Calculated properties

crystal & space group & case & method & isotropic ¹³C hyperfine coupling a [MHz] & axial ¹³C hyperfine coupling b (A∥ = a + 2b) [MHz] & net spin on the atom (in its Voronoi cell) [electrons] \\
\hline
3C-SiC & F-43m & Be on Si's site, 3C polytype, charge 0, spin 1, about C2v symmetry, nucleus: C with 4 Si at 1.89 to 1.90 Å, 3.0 Å from the atom with the most spin, mean of 4 alike & PBEsol on HSE06 geometries & 3.35 & 2.44 & 0.045 \\
diamond (carbon) & - & boron–sulfur complex (B$_\text{C}$–S$_\text{C}$), charge 0, spin 1/2, about Cs symmetry, nucleus: C with 4 C at 1.53 to 1.56 Å, 2.98 Å from the atom with the most spin, mean of 2 alike & PBEsol on HSE06 geometries & 32.7 & 0.74 & 0.008 \\